Computed values

Ti15CuS32 (Cm, monoclinic) was studied in r2SCAN, where its B0 equals 49 GPa.
The (1 0 1) surface of Al3Co4Ta (I4/mmm, tetragonal) was studied in r2SCAN, where its E_surf equals 2.66 J m-2.
Within HSEsol, Pd4NaCs7I24 (Cm, monoclinic) is found to have an atomic volume of 40.1 Å³ per atom.
Within HSE06, TlC4N4H2 (C2/c, monoclinic) is found to have a calculated band-gap energy of 3.98 eV.
Within r²SCAN+rVV10, CuAlGeSe4 (I-4) is found to have a net magnetization of 0.00 μB/atom.
Rh3ScSi2 (Imma, orthorhombic) was studied in r2SCAN, where its mean formation energy of a set of vacancies equals 1.82 eV.
Within r2SCAN, Zr24Hf12C36O (P2/m, monoclinic) (spin-restricted) is found to have an atomic volume of 12.8 Å³ per atom.
Pb2Li2S3 (R-3m, rhombohedral) was studied in r²SCAN+rVV10, where its density ρ equals 5.70 g/cm³, its E_compound − E_competing phases equals 25 meV atom⁻¹ and its atomization energy per atom equals 3.67 eV/atom.
hexavanadium tridecaoxide (V6O13) (C2, monoclinic) was studied in HSE06, where its net magnetization equals 0.00 μB/atom.
NiTaK2Se4 (C2/c, monoclinic) was studied in r²SCAN+rVV10, where its formation energy from the elements equals -1.04 eV/atom.
Within r2SCAN, ZnNi4La2Ge3 (P-4m2, tetragonal) is found to have a net magnetization of 0.00 μB/atom.
The (20-21) surface of AlIrZr (P-62m, hexagonal) was studied in r2SCAN, where its E_surf equals 1.96 J m-2.
GdAl2Si2 (P-3m1) was studied in r2SCAN, where its B0 equals 81 GPa.
VTi2O5 (C2/c, monoclinic) was studied in HSE06, where its formation energy from the elements equals -3.05 eV/atom.
AlPd5 (Pnma, orthorhombic) was studied in r2SCAN, where its modulus of rigidity equals 54 GPa and its modulus of elasticity equals 147 GPa.
Within r²SCAN+rVV10, PtIrTe3 (R-3m) is found to have a density ρ of 10.78 g/cm³, an E_compound − E_competing phases of 50 meV atom⁻¹, an atomization energy per atom of 4.57 eV/atom and an electronic density of states at the Fermi level N(EF) of 0.53 per eV per atom.
FeLa16O16Se3S8 (Cm, monoclinic) was studied in r2SCAN (remark: the magnetic order is undecided), where its net magnetization equals 0.09 μB/atom.
ThY3As4 (Cmmm, orthorhombic) was studied in r²SCAN+rVV10, where its K equals 90 GPa, its modulus of rigidity equals 59 GPa and its modulus of elasticity equals 144 GPa.
HgCu2GeTe2S2 (C2, monoclinic) was studied in the study of doping limits (r²SCAN+rVV10, against HSE06's band edges), where its p-type doping limit above the VBM equals -0.14 eV and its EC − EF at the n-type doping limit equals 0.34 eV.
Within r2SCAN, the (0 0 1) surface of Pd5MgSb (P4/mmm, tetragonal) is found to have an E_vac − EF of 4.80 eV.
Within r²SCAN+rVV10, the (0 1 0) surface of LuSb15Br48 (Cm, monoclinic) is found to have an E_surf of 0.22 J m-2.
Within r²SCAN+rVV10, Mg5Li7 (C2/m, monoclinic) is found to have a B0 of 24 GPa.
Within r2SCAN, Zr5Y (P-62m, hexagonal) is found to have a formation energy from the elements of 0.05 eV/atom.
Ca2ZrO4 (Pbca) was studied in r2SCAN, where its modulus of rigidity equals 64 GPa and its modulus of elasticity equals 165 GPa.
Within r2SCAN, a neutral Vac_Ca center in AlPdCa (Pbcm, orthorhombic) is found to have a change in total supercell magnetisation on introducing a vacancy of 0.00 μB.
Within r²SCAN+rVV10, the (3 3 1) surface of dicalcium germanide (Ca2Ge) (Fm-3m, cubic) is found to have an E_surf of 0.80 J m-2.
Within r2SCAN, the (1 1 2) surface of Ga6Co5 (Immm, orthorhombic) is found to have an E_vac − EF of 4.45 eV.
Within r²SCAN+rVV10, the (0 2 -1) surface of PtNi7Si8 (P-1, triclinic) (spin-restricted) is found to have an E_vac − EF of 5.07 eV.
Sc8Te (I4/mmm) was studied in PBEsol, where its net magnetization equals 0.00 μB/atom.
Fe6Ga2B (P4/mmm) was studied in r2SCAN, where its site magnetic moment (max.) equals 2.75 μB, its magnetization equals 1.56 T, its magnitude of the spin polarisation P at the Fermi energy equals 41 % and its ferromagnetic stabilization energy relative to the lowest competing magnetic order equals 51 meV per magnetic atom.
Within the study of adsorption in HSE06 (starting from r²SCAN's structures), the (010) surface of InNbO4 (P2/c) (slab: large) is found to have an adsorption energy E_ads of NH3 calculated with the HSE06 hybrid functional of -1.06 eV.
TaTi4C5 (I4/m, tetragonal) was studied in r2SCAN, where its formation energy from the elements equals -0.97 eV/atom.